Computed values

At the rev-vdW-DF2 level, Pb5Sn2S7 in P-1 (remark: doubtful: it includes the strain energy of another functional's geometry) shows a formation energy per atom of -0.64 eV per atom.
At the DFT-LDA level, Ga substituting for Ni (next to 2 Ag, 4 Cu, 4 Ni and 2 Sn) in Ni8AgCu4Sn3 in Pmmm (1 in 16) shows a density of states N(E) averaged over approximately E<sub>F</sub> ± 0.4 eV of 0.509 states/eV per atom.
At the HSE level, the (001) face of Cu<sub>2</sub>Al in I4<sub>1</sub>/amd (22.2 Å thick film) shows a calculated band gap of 0.00 eV.
At the DFT-LDA level, the (10-10) face of Ti<sub>6</sub>In<sub>2</sub>O in P-3m1 (5.1 Å thick film) shows a density of states N(E) averaged over approximately E<sub>F</sub> ± 0.2 eV of 1.658 states/eV per atom.
According to GGA-PBEsol, a titanium-for-vanadium substitution in SrAgVO<sub>4</sub> in P2<sub>1</sub>/m (1/4 substitution) has a total spin moment per cell of 1 μ_B and a largest atomic spin magnetic moment of 0.229 μ_B.
At the DFT-LDA level, Al<sub>3</sub>N<sub>2</sub>As in I-4m2 (biaxially strained by -0.75% in the ordered crystal's own (001) plane) shows a density of states N(E) averaged over approximately E<sub>F</sub> ± 0.4 eV of 0.141 states/eV per atom.
According to GGA-PBEsol, a sodium-for-tantalum substitution (site 1 of 2) in SrTa<sub>4</sub>O<sub>11</sub> in P6<sub>3</sub>22 (1/8 substitution) has a ΔE<sub>sub</sub> of 13.64 eV.
According to r2SCAN+rVV10, a neutral vacancy on the oxygen sublattice (3-fold site) in AgCuFe<sub>2</sub>O<sub>4</sub> in P-6m2 (supercell size: 32 atoms, reference: pure elements) (remark: doubtful: it includes the strain energy of another functional's geometry) has a ΔE<sub>f</sub> of 3.83 eV.
According to GGA-PBEsol, the (10-10) face of ScPd<sub>6</sub>Sn<sub>2</sub> in P-62m (19.4 Å thick film) has a density of states N(E) averaged over approximately E<sub>F</sub> ± 0.2 eV of 0.346 states/eV per atom.
At the HSE level, a copper-for-titanium substitution in B2 TiRu (12.5% Cu doping) shows a density of states N(E) averaged over approximately E<sub>F</sub> ± 0.4 eV of 0.447 states/eV per atom.
According to SevenNet-0+D3(BJ) (machine-learned potential), Te<sub>4</sub>O<sub>6</sub>ClF<sub>3</sub> in P1 has a polycrystalline shear modulus in the Voigt-Reuss-Hill approximation of 18.79 GPa, a Young's modulus E in the Hill approximation of 42.95 GPa, a maximum phonon frequency at Γ (simulation cell) of 655.5 1/cm and a Voigt-Reuss-Hill Poisson ratio ν<sub>VRH</sub> of 0.143.
At the HSE level, the (11-20) face of ordered Mg<sub>2</sub>IrGe<sub>0.5</sub>Si<sub>0.5</sub> in P-6m2 (8.4 Å thick film) shows a calculated band gap of 0.00 eV.
At the HSE level, a vanadium-for-tin substitution in PdSnF<sub>6</sub> in R-3 (1/4 substitution) shows a largest atomic spin magnetic moment of 1.635 μ_B.
According to GGA-PBEsol, HfPtNiZn in I-4m2 has a lowest Γ-point phonon frequency excluding acoustic modes (imaginary reported as negative) of 129.4 1/cm.
According to MACE-MPA-0 (machine-learned potential), a rhodium-for-aluminum substitution in RuAl<sub>2</sub> in I4/mmm (1/18 substitution) has a ΔE<sub>sub</sub> of 0.46 eV.
At the TM level, PtIn<sub>2</sub> in Fm-3m (remark: doubtful: the k-mesh, or the interpolation on it, may be too coarse) shows a density of states N(E) averaged over approximately E<sub>F</sub> ± 0.4 eV of 0.416 states/eV per atom.
At the r2SCAN+rVV10 level, a chlorine-for-selenium substitution (site 1 of 6) in TaMo<sub>3</sub>Se<sub>6</sub>Te<sub>2</sub> in P3m1 (1/18 substitution) (remark: doubtful: the run may have ended in a false, metastable or unconverged electronic or spin state) shows a density of states N(E) averaged over approximately E<sub>F</sub> ± 0.4 eV of 0.366 states/eV per atom, a DOS spin polarization near E<sub>F</sub> of -2.69 % and a total spin moment per cell of 2.377 μ_B.
According to TASK, the (111) face of Rb<sub>2</sub>ReI<sub>6</sub> in Fm-3m (6.5 Å thick film) (remark: not the ground state) has a net magnetization of 0.33 Bohr magnetons per atom.
According to HSE, NaSrBi in P-62m has a calculated smallest direct gap of 0.729 eV.
At the HSE level, ScTiRh in P4/nmm shows a density of states N(E) averaged over approximately E<sub>F</sub> ± 0.4 eV of 0.509 states/eV per atom.
At the HSE level, the (11-20) surface of Zr2TaMoC4 in R3m (4.8 Å film) shows a density of states N(E) averaged over approximately E<sub>F</sub> ± 0.2 eV of 0.205 states/eV per atom.
At the HSE level, YNiSiN in P4/nmm (remark: doubtful: it includes the strain energy of another functional's geometry) shows a formation energy per atom of -1.19 eV per atom.
At the HSE level, a neutral vacancy on the germanium sublattice (next to 4 Sn) in ordered Sn<sub>0.5</sub>Ge<sub>0.25</sub>Si<sub>0.25</sub> in Cm (24-site supercell) shows a density of states N(E) averaged over approximately E<sub>F</sub> ± 0.4 eV of 0.156 states/eV per atom.
According to HISS, PtAg3 in R-3m has a density of states N(E) averaged over approximately E<sub>F</sub> ± 0.2 eV of 0.261 states/eV per atom and a Fermi-surface average of v<sub>F</sub> of 12.48 10⁵ m/s.